Crystal & Space group & Case & Theory & Result & experiment \\
\hline
KCuO$_{2}$ & Cmcm, No. 63 & - & r2SCAN & density 3.24 g/cm³; energy above competing phases -81 meV/atom; cohesive energy 3.77 eV/atom & - \\
LuTa3O9 & P21/m & - & r2SCAN & density 9.07 g/cm³; energy above competing phases 5 meV/atom; cohesive energy 7.42 eV/atom & - \\
ZrAl$_{2}$Si & I4/mmm, No. 139 & - & r2SCAN & density 4.32 g/cm³; energy above competing phases 43 meV/atom; cohesive energy 4.86 eV/atom; states at Fermi level 0.41 per eV per atom & - \\
3C-Ag & - & spin polarization neglected & r2SCAN+rVV10 & density 10.58 g/cm³; cohesive energy 3.17 eV/atom; states at Fermi level 0.255 per eV per atom & Ag (Fm-3m): cohesive energy = 2.94 eV per atom (0 K); Ag (cubic close-packed, Fm-3m): density = 10.5 g/cm³ \\
Ti6CrCo5 & Cmmm & - & r2SCAN & density 6.60 g/cm³; energy above competing phases 20 meV/atom; cohesive energy 4.92 eV/atom; states at Fermi level 0.48 per eV per atom & - \\
TaFeGe & Pnma, No. 62 & - & PBEsol & density 12.46 g/cm³; energy above competing phases -46 meV/atom; states at Fermi level 0.82 per eV per atom & - \\
Pt$_{31}$IrS$_{32}$ & Immm, No. 71 & - & r2SCAN & density 10.11 g/cm³; energy above competing phases 14 meV/atom; cohesive energy 4.87 eV/atom; states at Fermi level 0.00 per eV per atom & - \\
CdSiN$_{2}$ & Pna2$_{1}$, No. 33 & - & r2SCAN & density 5.90 g/cm³; energy above competing phases 17 meV/atom; cohesive energy 4.56 eV/atom & - \\
Rb2C2O4 & Pbam & - & r2SCAN+rVV10 & density 3.45 g/cm³; energy above competing phases 29 meV/atom; cohesive energy 5.27 eV/atom & - \\
Al53SbN54 & R3 & - & r2SCAN & density 3.37 g/cm³; energy above competing phases 39 meV/atom; cohesive energy 5.74 eV/atom & - \\
BaSrLuBiO$_{6}$ & Pc, No. 7 & - & r2SCAN+rVV10 & density 7.87 g/cm³; energy above competing phases 12 meV/atom; cohesive energy 5.58 eV/atom & - \\
HgCd$_{2}$Te$_{2}$S & Cmc2$_{1}$, No. 36 & - & r2SCAN+rVV10 & density 6.32 g/cm³; energy above competing phases 55 meV/atom; cohesive energy 2.35 eV/atom & - \\